First-principles data

We ran HSE06 on r2SCAN+rVV10 geometries on Sn-doped tetragonal ZrO2 (P42/nmc) with 6.25% of the cation sites substituted (polar-phase (001) in-plane lattice, ε_∥ = 0%, this phase in its lowest-energy epitaxial orientation, single quasirandom Zr30Sn2O64 supercell) (remark: the same calculation in r2SCAN+rVV10 missed its lab check) and found that its relative energy (polar Pca2_1 film = 0) is 30.1 meV per formula unit. When Fe(i) migration in V2N (space group P-31m, No. 162) is calculated with PBEsol on r2SCAN geometries, the Fe magnetic moment at the saddle point is 0 μ_B. We ran ωB97M-V/SMD//B3LYP-D4 on the transition state in the aqueous cleavage of the Zr-O bond of Zr(OSiH3)2(OH)-OSiH3 (a cluster model of a silicate of Zr) by water (3 further explicit waters, in pure water, hydrolysis; at this point: Zr-O breaks) and found that its WBI(Zr–O_leaving) is 0.03, its intrinsic atomic orbital partial charge on the central zirconium atom is 1.77 e and its IAO-derived partial atomic charge on the O being displaced is -0.89 e. When a Na dopant on a C site in 3C-SiC (defect charge +2, 1 unpaired spin, with off-site relaxation of Na) is calculated with HSE06 (partly with r2SCAN force constants) + T-matrix (remark: not checked against measurements; the defect's scattering is probably a little low; a charged defect's resonance can depend on the cell's size; leaves out scattering by the defect's spin or reorientation; from a small supercell, whose images affect the defect strongly; rough, as an atom is too loosely held to be harmonic), the frequency of the lowest phonon-scattering resonance, sharp or broad, determined from scattering phase shifts is 1.4 THz. When a Ge dopant on an Y site neighboring a Ge dopant on an Y site in C-type Y2O3 (charge 0, on the Y site with 6 O at 2.25 to 2.33 Å and the Y site with 6 O at 2.28 Å, atom: Ge with 4 O at 1.77 to 1.82 Å, part of the defect) is calculated with r2SCAN ΔSCF (remark: such values missed their lab check), the Ge 2p core-level binding energy shift relative to substitutional Ge on the Y site in charge state +1 is -0.41 eV, the initial-state term of ΔE_B(Ge 2p) (reference: Ge on the Y site, defect charge +1) is -0.43 eV and the final-state component of the Ge 2p CLS (vs. Ge_Y with q = +1) is 0.02 eV. When a single Co atom adsorbed at the B step edge (triangular microfacet) of Pd(111) is calculated with transition-state theory on r2SCAN+rVV10 with PBEsol's prefactor (remark: this method missed its lab check on barriers; the adatom is metastable, as it's lower once it enters or rearranges the surface; the slab's magnetism may be an artefact; the prefactor is assumed, and may be tenfold off), the exchange-mediated step-descent rate per path, 25 °C is 4.8e+09 s⁻¹, the exchange-mediated step-descent rate per path, 100 °C is 1.7e+10 s⁻¹ and the exchange-mediated step-descent rate per path, 250 °C is 7.6e+10 s⁻¹. When an O atom (in C6MoO5; bonded to C; one of 5 alike) of reacted Mo(CO)6 (split into C6MoO5 (on Al) and O (on Al)) on uncovered (111) face of aluminum (θ = 0.91 nm⁻²) is calculated with r2SCAN ΔSCF on r2SCAN+rVV10 geometries (remark: not checked against measurements; other products may be lower), the O 1s XPS chemical shift (work function of the adsorbate-free surface added) from O bound to C in gas-phase molybdenum hexacarbonyl is -2.93 eV, the initial-state part of the O 1s shift (relative to O bonded to C in gaseous hexacarbonylmolybdenum, after adding the adsorbate-free surface's work function) is -0.99 eV and the final-state (screening) part of the O 1s shift (relative to O bonded to C in gaseous hexacarbonylmolybdenum, after adding the adsorbate-free surface's work function) is -1.94 eV. When B on Be's site next to F on O's site in wurtzite BeO (space group P63mc) (charge 0) is calculated with r2SCAN meta-GGA, the QTAIM charge of a single O atom 1.5 Å away from the defect centre is -1.67 e, the QTAIM charge of a single O atom 1.8 Å away from the defect centre is -1.69 e, the QTAIM charge of a single O atom 1.9 Å away from the defect centre is -1.69 e, the QTAIM charge of a single Be atom 2.3 Å away from the defect centre is 1.73 e, the q_Bader(Be) averaged over 2 atoms 2.4 Å from the defect center is 1.73 e and the q_Bader(Be) averaged over 4 atoms 3.1 Å from the defect center is 1.71 e. When Au2 cluster adsorbed on monolayer MoTe2 (lowest-energy isomer identified, without surface reaction) is calculated with HSE06+D3(BJ)//r2SCAN+rVV10 (remark: the same calculation in r2SCAN+rVV10 missed its lab check), the −E_form per atom of the adsorbed cluster, relative to isolated adatoms (positive = stable) is 0.58 eV, the ΔE for detaching one adatom to infinite separation on the surface is 1.16 eV and the E_b/n relative to isolated gas-phase atoms (positive = bound) is 1.96 eV. When an Au dopant on a Sc site in ScAl7N8 (space group Cm, No. 8) (chemically ordered alloy) is calculated with r2SCAN with HSE06 band edges (remark: such peaks were too low in GaN), the PL peak position for radiative electron capture by the 0 charge state is 2.40 eV. When a Zn atom (bonded to 3 O and 1 H; to 4 O without the defect; 1.68 Å from the defect) at an O vacancy holding one H (charge -1; as H on metal; the missing O was bonded to 1 In and 3 Zn; nearest metals In at 1.6 Å, Zn at 2.0 Å, Zn at 2.0 Å, Zn at 2.2 Å and Zn at 3.1 Å) in non-crystalline In–Ga–Zn oxide with [In]:[Ga]:[Zn] = 2:1:3 is calculated with HSE06 on r2SCAN geometries (remark: such values missed their lab check; a learned potential made the glass; it may ionize in a larger cell; metals trap two of the electrons, and in HSE06 such forms are almost never as stable as charge +1), the C_Q(⁶⁷Zn) is 31.0 MHz. We ran harmonic transition-state theory on RPBE//rev-vdW-DF2 on the reaction Al(C2H5)3Cl* → Al(C2H5)2Cl* + C2H5* on Al-terminated NiAl(100) and found that its log₁₀ of the forward rate constant k_f (s⁻¹) at 200 °C is 10.0, its log₁₀ of the forward rate constant k_f (s⁻¹) at 300 °C is 10.4, its log₁₀ of the forward rate constant k_f (s⁻¹) at 400 °C is 10.8 and its log10 of the site-normalized backward rate constant in s⁻¹ at unit coverages, 300 °C is 2.5.